adsorbate-free α-Al₂O₃(0001), ordered monolayer of the thiol C10H5F17S (R-SH → RS* + H*, R = 1H,1H,2H,2H-perfluorodecyl, H* on a surface anion) / r2SCAN+rVV10 on rev-vdW-DF2 geometries (remark: not checked against measurements; a small difference, which magnifies errors; at one density or more, a surface atom has sunk, which raises the work function, and another form may be as low) / reaction energy per added molecule (on going from 2.04 to 2.56 per nm², negative if favourable) -2.4 eV
clean Cu(111) surface, inhibitor layer of ethanethiol (bound by EtSH → C2H5S* + ½ H2), in-plane cell area 1.48 nm² / rev-vdW-DF2//r2SCAN+rVV10 (remark: r2SCAN+rVV10 missed its lab check on layers' densities and losses) / reaction energy per added molecule (from 4 to 4.7 per nm²) -1.15 eV / reaction energy per added molecule (from 4.7 to 5.4 per nm²) -0.97 eV / reaction energy per added molecule (from 5.4 to 6.1 per nm²) -1.22 eV / reaction energy per added molecule (from 6.1 to 6.7 per nm²) 0.70 eV
α-cristobalite SiO2(101) with 4.9 single silanols per nm², ordered monolayer of the silanetriol C11H24O3Si (O-H* + R-Si(OH)3 → O-Si(OH)2R* + H2O, R = undec-10-enyl) / rev-vdW-DF2 (remark: not checked against measurements; the silanes aren't cross-linked; a small difference, which magnifies errors) / reaction energy per added molecule (on going from 2.45 to 4.90 per nm², negative if favourable) -1.4 eV
amorphous HfO2 with 6.7 OH per nm², inhibitor layer of phenylphosphonic acid (bound by PhPO3H2 + OH* → PC6H5O3* + H* + H2O), 1.19 nm² cell / r2SCAN+rVV10 (remark: this method missed its lab check on layers' densities and losses; one patch of a glass that a learned potential made; the first product reacted further) / reaction energy per added molecule (from 0 to 0.8 per nm²) -1.97 eV / reaction energy per added molecule (from 0.8 to 1.7 per nm²) -1.89 eV / reaction energy per added molecule (from 1.7 to 2.5 per nm²) -2.17 eV / reaction energy per added molecule (from 2.5 to 3.3 per nm²) -1.02 eV / reaction energy per added molecule (from 3.3 to 4.2 per nm²) 0.01 eV
bare Ru(0001) surface, ordered monolayer of the phosphonic acid C8H19O3P (R-PO(OH)2 → RPO3H* + ½ H2, R = octyl) / rev-vdW-DF2 (remark: not checked against measurements; a small difference, which magnifies errors) / reaction energy per added molecule (on going from 3.17 to 3.97 per nm², negative if favourable) -2.8 eV / reaction energy per added molecule (on going from 3.97 to 4.54 per nm², negative if favourable) -3.0 eV